DFT results

TiSn9O20 in C2/m, (11-1) surface by r²SCAN -> surface energy 1.40 J/m²
Zr2ZnAs in P21/m, (20-1) surface by r²SCAN -> surface energy 1.64 J/m²
AgCdGaTe3 in C2221, no. 20, (010) surface plane by r2SCAN+rVV10 -> surface energy 0.42 J/m²
Al4GeO8 in C2/m, no. 12, (20-1) surface plane by r²SCAN -> surface energy 1.10 J/m²
BrI2K3 in P-3m1, no. 164, (10-12) surface plane by r²SCAN -> surface energy 0.11 J/m²
wurtz-stannite Ag2HgGeS4 in Pmn21, (010) surface by r²SCAN -> surface energy 0.20 J/m²
Ge2K2O6Zn in C2221, no. 20, (111) surface plane by r²SCAN -> surface energy 0.80 J/m²
Ta2Te in P-3m1, no. 164, (0001) surface plane by r2SCAN+rVV10 -> surface energy 0.20 J/m²